Task: estimate the DFT (r2SCAN) result for the point defect He(i) in sodium metasilicate (space group No. 36) (remark: in a cell of 24 atoms).
Answer: binding energy of one added He atom -0.58 eV and volume that one added He atom takes up 4.0 Å³

Q: What does DFT (r2SCAN) give for the point defect He(i) in Lu2WO6 (space group No. 136)?
A: The binding energy of one added He atom is -1.00 eV, the volume that one added He atom takes up is 0.4 Å³ and the change of the cell's net moment with one He atom added is 0.00 μB.

Q: What does DFT (r2SCAN) give for interstitial He in LuPaO4 (space group Pmmn)?
A: The binding energy of one added He atom is -0.97 eV, the volume that one added He atom takes up is 1.9 Å³ and the change of the cell's net moment with one He atom added is 0.00 μB.

Task: estimate the DFT (r2SCAN) result for the point defect He(i) in Hf2Ta4Rh5Ir2Sb7 (space group No. 1) (remark: in a cell of 20 atoms).
Answer: binding energy of one added He atom -0.62 eV and volume that one added He atom takes up 2.5 Å³

Task: estimate the DFT (r2SCAN) result for the point defect He(i) in Y2ScSiC (space group No. 63) (remark: in a cell of 40 atoms).
Answer: binding energy of one added He atom -1.24 eV and volume that one added He atom takes up 1.3 Å³

Q: What does DFT (r2SCAN) give for the point defect He(i) in Ni7Al6Si2 (space group No. 166)?
A: The binding energy of one added He atom is -1.95 eV, the volume that one added He atom takes up is 4.2 Å³ and the change of the cell's net moment with one He atom added is 0.00 μB.

Task: estimate the DFT (r2SCAN) result for the point defect He(i) in LaRu2P2 (space group No. 11) (remark: in a cell of 20 atoms, with one La atom pushed out of its site).
Answer: binding energy of one added He atom -0.69 eV and volume that one added He atom takes up 3.2 Å³

Q: What does DFT (r2SCAN) give for the point defect He(i) in GeSiO4 (space group No. 5)?
A: The binding energy of one added He atom is -0.44 eV, the volume that one added He atom takes up is 13.2 Å³ and the change of the cell's net moment with one He atom added is 0.00 μB.

Q: What does DFT (r2SCAN) give for the point defect He(i) in Zr5Ti4N10 (space group No. 36) (remark: in a cell of 38 atoms)?
A: The binding energy of one added He atom is -0.84 eV and the volume that one added He atom takes up is 1.6 Å³.

Q: What does DFT (r2SCAN) give for interstitial He in Al8CO4N4 (space group P1)?
A: The binding energy of one added He atom is -0.45 eV and the volume that one added He atom takes up is 2.6 Å³.

Q: What does DFT (r2SCAN) give for the point defect He(i) in spinel hafnium(IV) nitride?
A: The binding energy of one added He atom is -1.40 eV, the volume that one added He atom takes up is 2.3 Å³ and the change of the cell's net moment with one He atom added is 0.00 μB.

Task: estimate the DFT (r2SCAN) result for the point defect He(i) in NaGa2HfSiN5 (space group No. 6).
Answer: binding energy of one added He atom -0.86 eV, volume that one added He atom takes up 3.6 Å³ and change of the cell's net moment with one He atom added 0.00 μB

Task: estimate the DFT (r2SCAN) result for the point defect He(i) in CaY2Ir2GeSi2 (space group No. 63).
Answer: binding energy of one added He atom -1.04 eV, volume that one added He atom takes up 2.7 Å³ and change of the cell's net moment with one He atom added 0.00 μB

Q: What does DFT (r2SCAN) give for the point defect He(i) in YTi3O6 (space group No. 2)?
A: The binding energy of one added He atom is -0.34 eV, the volume that one added He atom takes up is 6.1 Å³ and the change of the cell's net moment with one He atom added is 0.00 μB.

Task: estimate the DFT (r2SCAN) result for the point defect He(i) in C54 titanium digermanide.
Answer: binding energy of one added He atom -3.47 eV, volume that one added He atom takes up 12.8 Å³ and change of the cell's net moment with one He atom added 0.00 μB